DFT results

We ran r²SCAN on Ag3HfBr2F6 (C2/m) and found that its total magnetic moment per atom is 0.08 μ_B/atom.
When InTi4Se8 (F-43m) is calculated with r²SCAN, the total magnetic moment per atom is 0.00 μ_B/atom.
When La3CuAu (Cmcm) is calculated with r²SCAN, the total magnetic moment per atom is 0.00 μ_B/atom.
When Mg14ZnCoO16 (P4/mmm) is calculated with r2SCAN+U, the total magnetic moment per atom is 0.00 μ_B/atom.
When La2NiIr3Si4 (P-4m2) is calculated with r²SCAN, the total magnetic moment per atom is 0.00 μ_B/atom.
When Hf4MnBi2 (I4/mcm) is calculated with r²SCAN, the total magnetic moment per atom is 0.00 μ_B/atom.
We ran r2SCAN+rVV10 on Ta3WSe2S6 (Imm2) and found that its total magnetic moment per atom is 0.00 μ_B/atom.
We ran r²SCAN on Ba4In3Al (Pmm2) and found that its total magnetic moment per atom is 0.00 μ_B/atom.
When Ge3VCl9 (Cc) is calculated with r2SCAN+U+rVV10, the total magnetic moment per atom is 0.15 μ_B/atom.
We ran r2SCAN+rVV10 on InGa4Te7 (Pmn21) and found that its total magnetic moment per atom is 0.00 μ_B/atom.
When RbCuCl2F (I4/mcm) is calculated with r²SCAN, the total magnetic moment per atom is 0.00 μ_B/atom.
We ran r²SCAN on SrNpO3 (Imma) and found that its total magnetic moment per atom is 0.00 μ_B/atom.